Relaxed structures from a DFT study of I on As's site in GaAlAs2 (P-4m2)

They can include metastable forms and reference structures, such as a clean host or a free molecule. Learned potentials proposed many of the starting structures, and made any amorphous part.

A periodic cell (Al12As23Ga12I, charge -3, net moment 1 μB), relaxed in DD-RSH-CAM:
48
Lattice="-4.0142 -8.0284 -5.6691 4.0142 -8.0284 5.6691 -8.0284 4.0142 5.6691" pbc="T T T"
I -4.649 -6.883 -4.251
Al -1.993 -10.066 -2.68
Al -6.411 -6.053 -2.606
As -2.022 -7.818 -1.632
As -1.949 -3.958 -1.472
As -5.989 -3.972 -1.424
As -6.113 -8.077 -1.287
As -1.749 -12.068 -1.248
Ga -3.937 -7.963 -0.08
Ga -0.087 -8.039 -0.092
Ga -3.894 -12.048 -0.039
Ga 0.011 -4.123 0.043
Ga -3.921 -3.975 -0.043
Ga -8.012 -3.944 0.02
Ga -8.085 -8.066 0.143
As -3.963 -9.99 1.34
As -0.033 -10.04 1.321
As 0.041 -6.111 1.436
As -3.969 -5.968 1.392
As -3.962 -1.988 1.42
As -7.967 -1.929 1.414
As -8.056 -5.974 1.461
As 0.055 -2.156 1.509
Al -10.204 -1.656 2.466
Al -5.938 -9.964 2.79
Al -1.971 -10.017 2.772
Al 1.922 -9.96 2.79
Al -5.991 -5.956 2.783
Al -1.966 -6.009 2.825
Al -5.972 -1.962 2.825
Al 2.009 -5.954 2.928
Al -1.964 -1.994 2.851
As -5.952 -7.95 4.124
As -1.939 -8.029 4.208
As 1.934 -8.003 4.225
As -6.028 -3.972 4.212
As -1.971 -4.008 4.247
As -5.989 -11.835 4.304
As -6.001 0.007 4.269
Ga -8.054 2.756 4.826
Ga -3.963 -8.003 5.564
Ga -4.01 -4.016 5.644
Ga 0.013 -7.966 5.722
Ga -7.46 -8.297 6.13
As -4.077 -6.016 7.044
As -0.235 -5.964 7.16
As -4.022 -2.067 7.171
Al -2.237 -5.908 8.667
